Calculated properties

r2SCAN with spin–orbit coupling predicts that AtCl₂Y₂ (No. 12) has a valence spin splitting of 0.00 meV, a valence spin splitting coefficient α of 0.00 eV Å, a conduction spin splitting of 0.00 meV and a conduction spin splitting coefficient α of 0.00 eV Å.